IrAl2 [Pnma] was studied in r2SCAN, where its bulk modulus equals 173 GPa.
Within r2SCAN, CaAg2Se2 [P-3m1] is found to have a density of 5.94 g/cm³, an energy above competing phases of 14 meV/atom and a cohesive energy of 3.57 eV/atom.
Within r2SCAN, eta-Mn3N2 is found to have a magnetic moment of 0.00 μB per atom.
The (11-2) surface of Ca2ZnGa3 [Cm] was studied in r2SCAN, where its surface energy equals 0.88 J/m².